Simulation summary

RbGaCrO4 (Imm2, No. 44)
functional: PBE+U
maximum site-projected spin moment: 2.000 μB

KFeNiF5 (Imma, No. 74)
functional: DFT (r2SCAN)
maximum site-projected spin moment: 3.980 μB

CoNi3O4 (Cmmm, No. 65), uniaxial strain ε = +1% along [001]
functional: r2SCAN+rVV10
maximum site-projected spin moment: 2.583 μB

K14Ni2O9 (P1, No. 1)
functional: DFT (r2SCAN)
maximum site-projected spin moment: 1.630 μB

MgFeF4 (Cmmm, No. 65), uniaxial strain ε = -0.75% along [001]
functional: rSCAN
maximum site-projected spin moment: 3.728 μB
σ_uniaxial (tensile > 0): -1.265 GPa

CaNi3Pt4O12 (Im-3, No. 204)
functional: PBE+U
maximum site-projected spin moment: 1.760 μB

FeBr2, atomically thin sheet, constrained to the CuBr2 lattice
functional: hybrid DFT (HSE06)
maximum site-projected spin moment: 3.603 μB

Ag2GaVTe4 (I-4, No. 82), uniaxial strain ε = +3% along [001]
functional: DFT (PBE)
maximum site-projected spin moment: 1.784 μB

HfNbV2O8 (C2/m, No. 12), biaxial ε_∥ = +1.2%, (100) plane
functional: DFT (PBE)
maximum site-projected spin moment: 1.439 μB
strain-induced change in total energy: 2.555 meV atom⁻¹
average in-plane normal stress (+ tensile, − compressive): 3.387 GPa

GdYPt2Sb2 (R3m, No. 160)
functional: hybrid DFT (HSE06)
maximum site-projected spin moment: 6.901 μB

VSSe, atomically thin sheet, constrained to the MoSSe lattice
functional: DFT (PBE)
maximum site-projected spin moment: 0.951 μB

VCuBr2F (P2/m, No. 10)
functional: DFT (r2SCAN)
maximum site-projected spin moment: 2.074 μB

MnCu2V2O8 (P-1)
functional: DFT (r2SCAN)
maximum site-projected spin moment: 4.380 μB

Y4Ni9Ge5 (R-3m, No. 166)
functional: DFT (PBE)
maximum site-projected spin moment: 0.000 μB

TlMn3Fe4O12 (C2/m, No. 12)
functional: PBE+U
maximum site-projected spin moment: 4.280 μB

Ba4SrCr5O14 (P-3m1, No. 164)
functional: DFT (r2SCAN)
maximum site-projected spin moment: 2.750 μB

Mn2SeTe (C222, No. 21)
functional: DFT (PBEsol)
maximum site-projected spin moment: 3.883 μB

CrBr3, atomically thin sheet
functional: HSEsol
maximum site-projected spin moment: 3.031 μB

BaSrNiO3 (Imm2, No. 44), pressure: 3 GPa
functional: DFT (PBEsol)
maximum site-projected spin moment: 0.107 μB

hedenbergite (CaFeSi2O6), biaxial ε_∥ = -1%, (100) plane
functional: DFT (PBEsol)
maximum site-projected spin moment: 3.390 μB
strain-induced change in total energy: 1.344 meV atom⁻¹
average in-plane normal stress (+ tensile, − compressive): -1.941 GPa

BaYMn2O6 (C2/m)
functional: DFT (r2SCAN)
maximum site-projected spin moment: 3.420 μB

CdMnSSe (R3m)
functional: DFT (r2SCAN)
remark: not the ground state
maximum site-projected spin moment: 4.413 μB

WV2MoO10 (P-4), -1% uniaxial strain along [100]
functional: DFT (PBEsol)
maximum site-projected spin moment: 0.547 μB
strain-induced change in total energy: 0.517 meV atom⁻¹
σ_uniaxial (tensile > 0): -0.942 GPa

Lu2MnFe3 (P3m1, No. 156)
functional: DFT (PBE)
maximum site-projected spin moment: 2.080 μB